Calculated properties

Formula, Space group, Case, Theory, Result
rhombohedral Rh₃Se₈, R3̄, "Ni-for-Rh substitution (NiRh), 1 of 9 replaced", vdW-DF-cx, electronic density of states near the Fermi level (within about 0.4 eV) 0.296 states/eV per atom; spin polarization ratio near the Fermi energy -2.33 %; net spin magnetic moment per cell 1.204 μ_B; largest local magnetic moment (spin contribution) 0.647 μ_B
HfTaS2Te2, P3m1, -, LDA, electronic density of states near the Fermi level (within about 0.4 eV) 0.474 states/eV per atom
tetragonal La₂N₂Te₂Ti, I4/mmm, -, vdW-DF, electronic density of states near the Fermi level (within about 0.4 eV) 0.124 states/eV per atom
monoclinic Ga₄Y₃Zn₂, C2/m, "Zr-for-Y substitution (ZrY) (site 2 of 2), 1 of 9 replaced", r2SCAN, electronic density of states near the Fermi level (within about 0.4 eV) 0.439 states/eV per atom
tetragonal B₂FeMn₂, P4/mbm, -, r2SCAN, electronic density of states near the Fermi level (within about 0.4 eV) 0.488 states/eV per atom; spin polarization ratio near the Fermi energy 28.68 %; largest local magnetic moment (spin contribution) 2.237 μ_B
rhombohedral La₃S₈Y₅, R3̄m, "neutral S vacancy (VS) (next to 3 La and 3 Y), calculated in a cell of 32 atoms", HSE06, electronic density of states near the Fermi level (within about 0.4 eV) 0.409 states/eV per atom
cubic MgRh₂, Fd3̄m, "Pt-for-Rh substitution (PtRh), 1 of 16 replaced", r2SCAN, electronic density of states near the Fermi level (within about 0.4 eV) 0.884 states/eV per atom
rhombohedral Ca₃PtZn₈, R3̄m, -, PBEsol, electronic density of states near the Fermi level (within about 0.4 eV) 0.421 states/eV per atom
monoclinic Nb₂PdS₆, C2/m, "P-for-S substitution (PS) (site 1 of 3), 1 of 18 replaced", r2SCAN, electronic density of states near the Fermi level (within about 0.4 eV) 0.164 states/eV per atom
tetragonal LaPd₄Sn₆, I4̄2m, -, HISS, electronic density of states near the Fermi level (within about 0.4 eV) 0.387 states/eV per atom
WMo5Al2, P-4m2, -, MS0, electronic density of states near the Fermi level (within about 0.4 eV) 0.427 states/eV per atom
trigonal In₃N₂Y₉, P3̄m1, "Cl-for-N substitution (ClN), 1 of 4 replaced", r2SCAN, electronic density of states near the Fermi level (within about 0.4 eV) 0.723 states/eV per atom